DFT results

Calculations on barium copper gold oxide (Ba2CuAuO4) (space group P4/mmm, tetragonal) (-3% (100) biaxial strain, out-of-plane dimension fixed) with PBEsol+DMFT yield a largest local d moment surviving at long times in the paramagnet of 0.089 μB, a maximum short-time (τ = 0) d-shell moment of 0.743 μB and a QP mass enhancement of 1.026.
With PBEsol+DMFT, we obtain for BaSrNb2O6 (space group Fm-3m) (at 7.5 GPa) a largest local d moment surviving at long times in the paramagnet of 0.158 μB, a maximum short-time (τ = 0) d-shell moment of 1.485 μB and a QP mass enhancement of 1.207.